Calculated properties

hexagonal Sr-Pd-Ga compound Sr2PdGa3 (space group P-6m2, no. 187) / r2SCAN / density of states within about 0.4 eV of the Fermi level 0.549 states/eV per atom
monoclinic PdHF6 (space group C2/m, no. 12), neutral point defect V_{F} (2-fold site), 32 atoms/cell / rev-vdW-DF2 / density of states within about 0.4 eV of the Fermi level 0.670 states/eV per atom
rhombohedral Sc-Ni-Sn compound Sc2Ni3Sn2 (space group R3m, no. 160), neutral point defect V_{Ni} (11-fold site), 28 atoms/cell / GAM / density of states within about 0.4 eV of the Fermi level 0.668 states/eV per atom
orthorhombic Nb-Rh-Cu-Al compound Nb3Rh2Cu2Al (space group Pmm2, no. 25) / LDA / density of states within about 0.4 eV of the Fermi level 0.719 states/eV per atom
rhombohedral Y8BTe4S3 (space group R-3m, no. 166) / HSE06 / density of states within about 0.4 eV of the Fermi level 0.273 states/eV per atom
monoclinic Hf-Ti-In compound Hf2Ti4In3 (space group C2/m, no. 12), neutral point defect Hf_{In} (next to 4 Hf, 2 In and 6 Ti), 27 atoms/cell / r2SCAN / density of states within about 0.4 eV of the Fermi level 0.943 states/eV per atom
tetragonal Co-Pt compound CoPt3 (space group I4/mmm, no. 139), point defect Zn_{Co}, 1/8 substitution / r2SCAN / density of states within about 0.4 eV of the Fermi level 0.978 states/eV per atom / spin polarisation near the Fermi level -23.43 % / net spin moment of the cell 21.47 μB / largest spin moment on one atom 2.232 μB
cubic ordered Hf0.5Zr0.5Al2 (space group F-43m, no. 216), point defect W_{Zr}, 1/4 substitution / LDA / density of states within about 0.4 eV of the Fermi level 0.428 states/eV per atom